Formula	Space group	System	Method	Remark	Result
Ti5TaSb2	P-4m2	+2% uniaxial strain along [001]	PBEsol	-	energy relative to the unstrained cell 3.770 meV/atom; uniaxial stress, positive in tension 3.573 GPa
Hf2SnGeO8	I-4m2	+1.5% shear strain between [110] and [001]	PBEsol	-	energy relative to the unstrained cell 0.556 meV/atom; shear stress 0.983 GPa
Zr6FeGaSn	P-6	-3% biaxial strain in the (0001) plane, other dimensions held	PET-OMAD-S (machine-learned potential)	-	energy relative to the unstrained cell 26.88 meV/atom; mean in-plane stress, positive in tension -7.688 GPa
In5GaAl2Sb8	Cm	+3% biaxial strain in the (001) plane	PET-OMat-S (machine-learned potential)	-	energy relative to the unstrained cell 6.742 meV/atom; mean in-plane stress, positive in tension 1.698 GPa
WMo3	P2/m	-0.75% uniaxial strain along [001]	PET-OMat-S (machine-learned potential)	-	energy relative to the unstrained cell 0.885 meV/atom; uniaxial stress, positive in tension -2.415 GPa
NbRuCo4	F-43m	+1.5% biaxial strain in the (111) plane	PBEsol	-	energy relative to the unstrained cell 6.447 meV/atom; mean in-plane stress, positive in tension 6.027 GPa
Al7P2As3Bi2	R3m	+0.8% biaxial strain in the (0001) plane	r2SCAN	-	energy relative to the unstrained cell 1.353 meV/atom; mean in-plane stress, positive in tension 1.142 GPa
InGa4P3Sb2	Imm2	+1.6% uniaxial strain along [001], other dimensions held	PBEsol	-	energy relative to the unstrained cell 1.747 meV/atom; uniaxial stress, positive in tension 1.570 GPa
Nb5V2	I4/mmm	-2.4% biaxial strain in the (001) plane	PBEsol	-	energy relative to the unstrained cell 17.51 meV/atom; mean in-plane stress, positive in tension -6.925 GPa
tetragonal CaTiO3 perovskite	-	+2.25% shear strain between [100] and [001]	rigid-ion Morse (force field)	-	energy relative to the unstrained cell -0.977 meV/atom; shear stress 2.723 GPa
Ga4Al4Sb5As3	P3m1	-2.25% biaxial strain in the (11-20) plane, other dimensions held	PET-MAD-S 1.6+D3(BJ) (machine-learned potential)	-	energy relative to the unstrained cell 12.52 meV/atom; mean in-plane stress, positive in tension -3.554 GPa
KNbO3	P4mm	+3.6% shear strain between [110] and [001]	MACE-MPA-0+D3(BJ) (machine-learned potential)	-	energy relative to the unstrained cell 3.193 meV/atom; shear stress 2.563 GPa
Cd3HgSe4	Pm	-1.2% biaxial strain in the (100) plane	PBEsol	-	energy relative to the unstrained cell 2.327 meV/atom; mean in-plane stress, positive in tension -1.028 GPa
Nb3B2	P4/mbm	+1.2% biaxial strain in the (001) plane	MACE-MPA-0 (machine-learned potential)	-	energy relative to the unstrained cell 6.029 meV/atom; mean in-plane stress, positive in tension 6.167 GPa
Ti2Ag	I4/mmm	+1.5% uniaxial strain along [100]	EAM (force field)	-	energy relative to the unstrained cell 1.139 meV/atom; uniaxial stress, positive in tension 1.216 GPa
YBrClI	P-1	-0.5% uniaxial strain along [010]	r²SCAN+D3(BJ)	-	energy relative to the unstrained cell 0.124 meV/atom; uniaxial stress, positive in tension -0.272 GPa
Ca2Ir3As4	P4mm	+0.75% uniaxial strain along [001]	TM	-	energy relative to the unstrained cell 0.375 meV/atom; uniaxial stress, positive in tension 0.824 GPa
Mn3Fe3PtCo	P4mm	+1.5% biaxial strain in the (001) plane, other dimensions held	SevenNet-l3i5 (machine-learned potential)	-	energy relative to the unstrained cell 7.549 meV/atom; mean in-plane stress, positive in tension 6.586 GPa
Fe2CrCSn	P4/mmm	-1% biaxial strain in the (001) plane	MACE-MPA-0 (machine-learned potential)	-	energy relative to the unstrained cell 3.096 meV/atom; mean in-plane stress, positive in tension -4.273 GPa
Zr2Co2Li	Immm	-3% uniaxial strain along [010]	LDA	-	energy relative to the unstrained cell 7.082 meV/atom; uniaxial stress, positive in tension -4.848 GPa
C2H4S2	Pna21	+0.75% shear strain between [010] and [100]	PET-OMAD-S+D3(BJ) (machine-learned potential)	doubtful: it relaxed to a cell whose proportions differ from the given one's by over 8%	energy relative to the unstrained cell 0.190 meV/atom; shear stress 0.022 GPa
HfZrTa4Mo2C6	Pm	+1.5% biaxial strain in the (010) plane, other dimensions held	MACE-MPA-0 (machine-learned potential)	-	energy relative to the unstrained cell 10.98 meV/atom; mean in-plane stress, positive in tension 9.088 GPa
γ-GaSe	-	+1.5% uniaxial strain along [11-20]	SevenNet-l3i5+D3(BJ) (machine-learned potential)	-	energy relative to the unstrained cell 1.130 meV/atom; uniaxial stress, positive in tension 0.974 GPa
Sr3N2	C2/m	+3% uniaxial strain along [100]	PET-OMat-S (machine-learned potential)	-	energy relative to the unstrained cell 1.453 meV/atom; uniaxial stress, positive in tension 0.066 GPa
Tl2GeSe3	P-1	+1.5% biaxial strain in the (001) plane, other dimensions held	PET-MAD-S 1.6 (machine-learned potential)	-	energy relative to the unstrained cell 1.648 meV/atom; mean in-plane stress, positive in tension 0.537 GPa
PtSn4-type IrSn4	-	-1.2% biaxial strain in the (010) plane	PBEsol	-	energy relative to the unstrained cell 3.457 meV/atom; mean in-plane stress, positive in tension -2.014 GPa
SrPb2SnTe3S	Pm	-2% uniaxial strain along [100]	PET-OMAD-S (machine-learned potential)	-	energy relative to the unstrained cell 1.270 meV/atom; uniaxial stress, positive in tension -0.641 GPa
Mg3BN3	P4/mmm	+1.5% biaxial strain in the (100) plane, other dimensions held	PBEsol	-	energy relative to the unstrained cell 4.574 meV/atom; mean in-plane stress, positive in tension 4.641 GPa
In2Al3As3Sb2	Imm2	+1.5% biaxial strain in the (001) plane, other dimensions held	PET-OMat-S (machine-learned potential)	-	energy relative to the unstrained cell 4.477 meV/atom; mean in-plane stress, positive in tension 1.631 GPa
Cd2Hg2Zn4SeS7	Pm	+4.5% shear strain between [010] and [001]	Stillinger-Weber (force field)	-	energy relative to the unstrained cell 3.598 meV/atom; shear stress 1.141 GPa
LuCuO3	Pbcm	+0.75% shear strain between [010] and [001]	MACE-MPA-0 (machine-learned potential)	-	energy relative to the unstrained cell 0.118 meV/atom; shear stress 0.425 GPa
CsCuAs	C2/m	-1% biaxial strain in the (100) plane	r²SCAN+D3(BJ)	doubtful: the k-mesh, or the interpolation on it, may be too coarse	energy relative to the unstrained cell 1.298 meV/atom; mean in-plane stress, positive in tension -0.589 GPa